Crystal	Space group	System	Functional	Remark	Result
MoSi3C4	P3m1	neutral Cu interstitial defect (Cu_i), 32-atom cell	PW91	doubtful: the average over energy may be far from the value at the Fermi level itself, and can even change the other way	density of states within about 0.4 eV of the Fermi level 0.345 states/eV per atom
Ti2CS	P63/mmc	-	SCAN	-	density of states within about 0.4 eV of the Fermi level 0.303 states/eV per atom
HfReSi	P31m	-	DFT (PBEsol)	-	density of states within about 0.4 eV of the Fermi level 0.283 states/eV per atom
Pd	Fm-3m	neutral H interstitial, 27-atom cell	DFT (PBE)	doubtful	density of states within about 0.4 eV of the Fermi level 1.480 states/eV per atom
TiNbCN	P-6m2	neutral vacancy on the N sublattice (VN) (next to 1 Nb and 4 Ti), 36-atom cell	DFT (r2SCAN)	-	density of states within about 0.4 eV of the Fermi level 0.454 states/eV per atom
ordered Sn0.25Si0.75	R-3m	Al at the Sn position (AlSn), 1 in 8	DFT (PBEsol)	-	density of states within about 0.4 eV of the Fermi level 0.098 states/eV per atom
CdSnAs2 (cadmium tin arsenide)	R-3m	Ga at the Sn position (GaSn), 1 in 7	DFT (PBEsol)	-	density of states within about 0.4 eV of the Fermi level 0.515 states/eV per atom
HfSiTe (hafnium silicon telluride)	P4/nmm	neutral vacancy on the Hf sublattice (VHf), 24-atom cell	optB88-vdW	-	density of states within about 0.4 eV of the Fermi level 0.386 states/eV per atom
ordered Hf0.8Zr0.2C	C2/m	neutral vacancy on the C sublattice (VC) (next to 6 Hf), 30-atom cell	DFT (r2SCAN)	-	density of states within about 0.4 eV of the Fermi level 0.149 states/eV per atom
ordered Hf0.5Zr0.5N	P4/nmm	O at the N position (ON) (next to 1 Hf and 5 Zr), 1 in 16	DFT (PBEsol)	-	density of states within about 0.4 eV of the Fermi level 0.310 states/eV per atom
NbIrSi	Pnma	-	PW91	-	density of states within about 0.4 eV of the Fermi level 0.393 states/eV per atom
CaHgBi	F-43m	neutral H interstitial, 24-atom cell	DFT (PBE)	-	density of states within about 0.4 eV of the Fermi level 0.489 states/eV per atom
Fe7Co	Im-3m	-	DFT-LDA	-	density of states within about 0.4 eV of the Fermi level 1.089 states/eV per atom; spin polarisation near the Fermi level 10.96 %; largest spin moment on one atom 2.154 μB
ordered Hf0.5Ti0.5Se2	-	Cl at the Se position (ClSe) (next to 2 Hf and 1 Ti) in a sheet, 12.5% Cl	PBE+SOC	doubtful	density of states within about 0.4 eV of the Fermi level 0.368 states/eV per atom
ordered Ga0.8Al0.2Bi	Cm	Si at the Ga position (SiGa) (site 1 of 2), 1 in 12	AM05	-	density of states within about 0.4 eV of the Fermi level 0.121 states/eV per atom
MoNbS4	-	2D slab	DFT (r2SCAN)	doubtful	density of states within about 0.4 eV of the Fermi level 0.433 states/eV per atom
ZrTaCN	R3m	-	DFT (PBE)	-	density of states within about 0.4 eV of the Fermi level 0.304 states/eV per atom
ordered CuS0.5Se0.5	P3m1	-	DFT (PBE)	-	density of states within about 0.4 eV of the Fermi level 0.328 states/eV per atom
MgPd5P	P4/mmm	-	DFT (PBEsol)	doubtful	density of states within about 0.4 eV of the Fermi level 0.325 states/eV per atom
LaIrSi3	I4mm	-	WC	-	density of states within about 0.4 eV of the Fermi level 0.324 states/eV per atom
CuAl3	C2/m	neutral Cu-on-Al antisite defect (CuAl) (next to 9 Al and 3 Cu), 48-atom cell	vdW-DF-cx	-	density of states within about 0.4 eV of the Fermi level 0.339 states/eV per atom
ordered Hf0.2Zr0.8N	C2/m	C at the N position (CN) (site 1 of 3), 1 in 15	r2SCAN+rVV10	-	density of states within about 0.4 eV of the Fermi level 0.301 states/eV per atom
HfRuP	P31m	As at the P position (AsP) (next to 6 Hf and 3 Ru), 1 in 9	LAK	-	density of states within about 0.4 eV of the Fermi level 0.440 states/eV per atom
MgZrInC	P-6m2	-	DFT (r2SCAN)	-	density of states within about 0.4 eV of the Fermi level 0.257 states/eV per atom